DFT results

Crystal	Symmetry	System	Functional	Remark	Result
BeSnP2	I-42d	P on Sn's site	r2SCAN with HSE06 band edges	-	transition level ε(1+/0) measured from the VBM 1.31 eV; transition level ε(1+/0) measured down from the CBM 0.33 eV
WMoS4	P-6m2	S on Mo's site	DFT-HSE06	further charges may be stable	transition level ε(0/1-) measured from the VBM 0.76 eV; transition level ε(0/1-) measured down from the CBM 0.61 eV
Ag4HgGe2S7	Cc	terbium at the mercury position (Tb_Hg)	DFT-HSE06	4f levels left out	transition level ε(1+/0) measured from the VBM 1.61 eV; transition level ε(1+/0) measured down from the CBM 0.01 eV
ordered ZnTe0.25Se0.75	P-43m	aluminum at the zinc position (Al_Zn)	DFT-HSE06	-	transition level ε(1+/0) measured from the VBM 2.11 eV; transition level ε(1+/0) measured down from the CBM 0.02 eV
strontium titanium nitride (Sr5Ti2N6)	C2/c	sulfur at the nitrogen position (S_N), 8f site at (0.21, 0.1, 0.43)	r2SCAN with HSE06 band edges	further charges may be stable	transition level ε(1+/0) measured from the VBM 1.68 eV; transition level ε(1+/0) measured down from the CBM 0.91 eV
Zn3TeSe2	Cc	tellurium-on-zinc antisite (Te_Zn), site at 0.03 0.41 0.02, multiplicity 4, Wyckoff letter a	DFT-HSE06	-	transition level ε(1-/2-) measured from the VBM 1.93 eV; transition level ε(1-/2-) measured down from the CBM 0.34 eV
zinc gallium aluminum oxide (ZnGaAlO4)	Imma	vacant oxygen site (Va_O), Wyckoff site 8i, x = 0.23, y = 0.25, z = 0.02	DFT-HSE06	further charges may be stable	transition level ε(2+/0) measured from the VBM 2.94 eV; transition level ε(2+/0) measured down from the CBM 2.16 eV
stibnite Sb2S3	Pnma	Mg on Sb's site, site 4c at 0.03 0.25 0.17	DFT-HSE06	-	transition level ε(1+/1-) measured from the VBM 0.63 eV; transition level ε(1+/1-) measured down from the CBM 1.21 eV
β-Sr2SiO4	P21/c	Sr vacancy, site 4e at 0.31 0.16 0.08	r2SCAN with HSE06 band edges	further charges may be stable	transition level ε(1-/2-) measured from the VBM 1.95 eV; transition level ε(1-/2-) measured down from the CBM 4.38 eV
CaB2C2	I4/mcm	vacant calcium site (Va_Ca)	DFT-HSE06	-	transition level ε(0/1-) measured from the VBM 0.02 eV; transition level ε(0/1-) measured down from the CBM 0.97 eV; transition level ε(1-/2-) measured from the VBM 0.08 eV; transition level ε(1-/2-) measured down from the CBM 0.91 eV
C11H10Cu2I2N2S	P-1	vacant iodine site (Va_I), Wyckoff site 2i, x = 0.4, y = 0.23, z = 0.56	DD-RSH-CAM	-	transition level ε(1+/0) measured from the VBM 3.31 eV; transition level ε(1+/0) measured down from the CBM 1.02 eV
ordered Mg0.5Zn0.5Se	Cm	aluminum at the zinc position (Al_Zn), site at 0.75 0 0.25, multiplicity 2, Wyckoff letter a	DFT-HSE06	-	transition level ε(1+/0) measured from the VBM 2.96 eV; transition level ε(1+/0) measured down from the CBM 0.04 eV
scandium indium telluride (ScInTe3)	Cmc21	zirconium at the scandium position (Zr_Sc)	r2SCAN+rVV10 with HSE06 band edges	-	transition level ε(1+/0) measured from the VBM 0.89 eV; transition level ε(1+/0) measured down from the CBM 0.27 eV
yttrium scandium oxide (Y3ScO6)	Cmc21	vacant oxygen site (Va_O), 8b (0.16, 0.01, 0.27)	r2SCAN with HSE06 band edges	-	transition level ε(1-/2-) measured from the VBM 5.36 eV; transition level ε(1-/2-) measured down from the CBM 0.03 eV
aluminum bismuth antimonide (Al2BiSb)	I-42d	carbon at the antimony position (C_Sb)	DFT-HSE06	-	transition level ε(0/1-) measured from the VBM 0.03 eV; transition level ε(0/1-) measured down from the CBM 1.24 eV
monoclinic HfO2	P21/c	Sc on Hf's site next to Sc on Hf's site	DFT-HSE06	-	transition level ε(0/2-) measured from the VBM 1.25 eV; transition level ε(0/2-) measured down from the CBM 4.43 eV
K3OI	Pm-3m	N on O's site	DD-RSH-CAM	-	transition level ε(1+/0) measured from the VBM 2.41 eV; transition level ε(1+/0) measured down from the CBM 1.83 eV
cordierite (Mg2Al4Si5O18)	-	phosphorus at the silicon position (P_Si), site at 0 0 0.25, multiplicity 4, Wyckoff letter a	DFT-HSE06	-	transition level ε(1+/1-) measured from the VBM 5.57 eV; transition level ε(1+/1-) measured down from the CBM 1.16 eV
BeSiP2	I-42d	Li on Be's site	r2SCAN with HSE06 band edges	-	transition level ε(0/1-) measured from the VBM 0.09 eV; transition level ε(0/1-) measured down from the CBM 1.78 eV
tetragonal WO3	P4/ncc	O vacancy, site 4c at 0.25 0.25 0.5	DFT-HSE06	further charges may be stable; The perfect crystal gains by a distortion that a defect or a carrier set off in the larger supercell, so it is probably unstable at 0 K, and these numbers are for the undistorted form	transition level ε(2+/1+) measured from the VBM 2.24 eV; transition level ε(2+/1+) measured down from the CBM 0.00 eV; transition level ε(1+/0) measured from the VBM 2.24 eV; transition level ε(1+/0) measured down from the CBM 0.00 eV
erbium copper sulfide (ErCuS2)	Pnma	nickel at the copper position (Ni_Cu)	r2SCAN with HSE06 band edges	4f levels left out	transition level ε(1+/0) measured from the VBM 0.75 eV; transition level ε(1+/0) measured down from the CBM 1.91 eV; transition level ε(0/1-) measured from the VBM 1.60 eV; transition level ε(0/1-) measured down from the CBM 1.05 eV
strontium zinc phosphide (Sr2ZnP2)	Ibam	aluminum at the zinc position (Al_Zn)	DFT-HSE06	-	transition level ε(1+/0) measured from the VBM 1.37 eV; transition level ε(1+/0) measured down from the CBM 0.03 eV
In3GaN4	Cm	V on Ga's site	DFT-HSE06	further charges may be stable	transition level ε(2+/1+) measured from the VBM 0.89 eV; transition level ε(2+/1+) measured down from the CBM 0.12 eV
Na2B12I12	P-1	vacant boron site (Va_B)	DFT-HSE06	-	transition level ε(1+/0) measured from the VBM 0.71 eV; transition level ε(1+/0) measured down from the CBM 1.99 eV; transition level ε(0/1-) measured from the VBM 1.39 eV; transition level ε(0/1-) measured down from the CBM 1.31 eV
hafnium rhodium iridium arsenide (Hf2RhIrAs2)	Pm	vacant rhodium site (Va_Rh), site at 0.19 0 0.56, multiplicity 1, Wyckoff letter a	DD-RSH-CAM	-	transition level ε(1+/0) measured from the VBM 0.48 eV; transition level ε(1+/0) measured down from the CBM 0.00 eV
Nb-Ni-Ru-Sn compound Nb2NiRuSn2	I-42d	indium at the tin position (In_Sn)	r2SCAN with HSE06 band edges	-	transition level ε(0/1-) measured from the VBM 0.01 eV; transition level ε(0/1-) measured down from the CBM 0.56 eV
CuGaOS	P21/c	magnesium at the copper position (Mg_Cu)	r2SCAN with HSE06 band edges	-	transition level ε(1+/0) measured from the VBM 1.31 eV; transition level ε(1+/0) measured down from the CBM 0.03 eV
magnesium tantalum oxide (MgTa2O6)	Pbcn	chlorine at the oxygen position (Cl_O), 8d site (0.08, 0.12, 0.59)	DFT-HSE06	further charges may be stable	transition level ε(1+/0) measured from the VBM 4.53 eV; transition level ε(1+/0) measured down from the CBM 1.23 eV; transition level ε(0/1-) measured from the VBM 4.61 eV; transition level ε(0/1-) measured down from the CBM 1.15 eV
cubic Y2O3	Ia-3	vacancy of Y next to interstitial H	DFT-r2SCAN	the host may rearrange around v_Y–H_i(+2); the host may rearrange around v_Y–H_i(+1)	transition level ε(2+/1+) measured from the VBM 0.01 eV
ordered Ga0.5Al0.5N	Pmc21	silicon at the gallium position (Si_Ga)	r2SCAN with HSE06 band edges	-	transition level ε(1+/0) measured from the VBM 4.33 eV; transition level ε(1+/0) measured down from the CBM 0.04 eV
SbP5O14	Pnma	fluorine at the oxygen position (F_O), multiplicity 4, Wyckoff letter c, fractional position 0.47, 0.25, 0.17	DD-RSH-CAM	further charges may be stable	transition level ε(1+/1-) measured from the VBM 5.06 eV; transition level ε(1+/1-) measured down from the CBM 3.24 eV
CaMg3(CO3)4	R32	lanthanum at the calcium position (La_Ca)	r2SCAN with HSE06 band edges	further charges may be stable	transition level ε(1+/1-) measured from the VBM 5.44 eV; transition level ε(1+/1-) measured down from the CBM 1.60 eV